hexagonal Pt2Si3 in #194, +1.6% isotropic strain within the (0001) plane by RPBE => DOS within ~0.2 eV of EF 0.319 states/eV per atom, energy difference ΔE with respect to the unstrained lattice 7.756 meV/atom, avg. in-plane stress (+ = tension) 4.628 GPa
cubic MoCsF3 in #221 by LAK => DOS within ~0.2 eV of EF 1.081 states/eV per atom
tetragonal CoPtFe6 in #123, +3% isotropic strain within the (110) plane by PBEsol => DOS within ~0.2 eV of EF 0.680 states/eV per atom, degree of spin polarisation around EF -45.73 %, largest local magnetic moment (spin contribution) 2.700 Bohr magnetons, avg. in-plane stress (+ = tension) 7.359 GPa
beta-diniobium nitride, +1.2% isotropic strain within the (0001) plane by PBEsol => DOS within ~0.2 eV of EF 0.399 states/eV per atom, energy difference ΔE with respect to the unstrained lattice 5.518 meV/atom, avg. in-plane stress (+ = tension) 5.166 GPa